1. Sr4GeTeI2 (P2/m), +3% uniaxial strain along [100]: r2SCAN (remark: without LO-TO splitting) top zone-centre optical mode 162 cm^-1
2. PbZn4Se3Te2 (R3m): r2SCAN (remark: without LO-TO splitting) top zone-centre optical mode 214 cm^-1
3. Al4PAs3 (No. 25): PBEsol (remark: without LO-TO splitting) top zone-centre optical mode 413 cm^-1
4. awaruite (Ni3Fe), under biaxial strain of +1.2% in the (001) plane: PBEsol (remark: without LO-TO splitting) top zone-centre optical mode 286 cm^-1
5. Zr2SSeTe2 (No. 156), uniaxial [11-20] strain of +0.5%: rVV10 (remark: without LO-TO splitting) top zone-centre optical mode 272 cm^-1
6. PdNi3Si2 (No. 99): MACE-MPA-0 (machine-learned potential) (remark: without LO-TO splitting) top zone-centre optical mode 435 cm^-1
7. MnFe2Ni3 (No. 123): HSE06 (remark: doubtful: the result may have an error that comes from the set-up or the analysis; without LO-TO splitting) top zone-centre optical mode 282 cm^-1
8. Ba2LaSbO6 (No. 225): r2SCAN (remark: without LO-TO splitting) top zone-centre optical mode 750 cm^-1